Calculated properties

Formula; Symmetry; System; Theory; Remark; Electron affinity [eV]
(010)-oriented Cs₂Tl₃Cl₅ surface; C2/m, monoclinic; 9.1 Å film; HSEsol; -; 1.23
Ta2SnO6; C2/m; (010) surface, 5.8 Å film; mBEEF; -; 3.27
(001)-oriented CaZnO₂ surface; Pnma, orthorhombic; 5.3 Å film; DFT (LDA); -; 3.55
caesium borohydride (CsBH₄); -; thin film exposing the (001) face, about 14 Å thick (on the ordered crystal's own axes), with F for the outermost H; BLYP; -; 0.70
(010)-oriented Al₂NP surface; Cm, monoclinic; 5.2 Å film; DFT-HSE06; -; 4.05
(110)-oriented ordered Cs₀.₂Rb₀.₈Br surface; I4/mmm, tetragonal; 10.4 Å film; DFT-HSE06; -; 1.24
(110)-oriented Rb₃TaSe₂Po₂ surface; Fmm2, orthorhombic; 17.0 Å film; DFT-r2SCAN; -; 3.11
nickel(II) pyrophosphate (Ni₂P₂O₇); C2/m, monoclinic; (110) surface, 14.9 Å film; vdW-DF-cx; not the ground state; 5.87
zinc germanium nitride (ZnGeN₂); R3m, rhombohedral; (112̄0) surface, 9.6 Å film; DFT-HSE06; -; 4.63
(101̄0)-oriented LiSnS₂ surface; R3̄m, rhombohedral; 4.3 Å film; WC; doubtful: a label or description may not fit the structure that was computed; 4.58
(010)-oriented SrCa₂Te₃ surface; Immm, orthorhombic; 6.4 Å film; HSE03; -; 2.49
(010)-oriented TiVO₄ surface; P2₁/m, monoclinic; 11.0 Å film; mBEEF; -; 5.33
copper aluminum diselenide (CuAlSe₂); P4₂/m, tetragonal; (101) surface, 8.3 Å film; DFT-HSE06; -; 3.16
Mo₃S₂Se₄; -; neutral V_Se center (site 1 of 4) in a sheet, 27-atom cell; DFT-HSE06; doubtful; 4.19
B₂S₂O₉; C2, monoclinic; 2D slab, 2 layers; HSE06+D3; -; 1.56
Ba2Cu2HfS5; C2/m; (010) surface, 7.8 Å film; DFT-HSE06; -; 2.47
Ca₂MnI₆; R3̄, rhombohedral; 2D slab, 1 layer; r2SCAN+rVV10; -; 3.45
(100)-oriented ordered Sn₀.₈Ge₀.₂Te surface; I4, tetragonal; 4.9 Å film; HSE12; -; 3.56
Si₂Se; -; 2D slab; DFT (LDA); -; 4.62
bismuth niobate (BiNbO₄); I4₁/a, tetragonal; (101) surface, 9.6 Å film; HSE12; -; 2.20
AgBSe₂; -; 2D slab; mBEEF; -; 4.09
(100)-oriented K₂MgGeS₄ surface; C2, monoclinic; 7.1 Å film; DFT-HSE06; -; 1.48
(010)-oriented GaAlS₂Se surface; Cm, monoclinic; 9.3 Å film; DFT-PBEsol; doubtful: the cells may differ in a second way, such as a distortion that only some of them made, so their differences needn't come from the stated change; 4.08
ilmenite-type ZnSnO3; R-3; (11-20) surface, 10.6 Å film; DFT-PBEsol; doubtful: the cell isn't fully relaxed; 5.68
YPSe₄; -; Sb_P center in a sheet, 1 in 6; DFT-PBEsol; -; 4.70
(112̄0)-oriented Mg₂CdZnSe₄ surface; P3m1, trigonal; 10.4 Å film; mBEEF; -; 3.65
SrSnF6; Fm-3m; (001) surface, 13.1 Å film; r2SCAN+D3(BJ); -; 3.24
(010)-oriented CdHg₂Te₃ surface; Cc, monoclinic; 6.9 Å film; HISS; -; 3.72
Ti2TeSe6; C2/m; sheet, 3 layers; DFT (LDA); -; 5.50
Sb6STe8; Cm; sheet, 2 layers; HSE06+D3; doubtful; 4.49
AlSCl; -; 2D slab; DFT (LDA); doubtful; 4.40
(100)-oriented Zn₃SSe₂ surface; I4̄m2, tetragonal; 7.8 Å film; DFT-HSE06; -; 3.39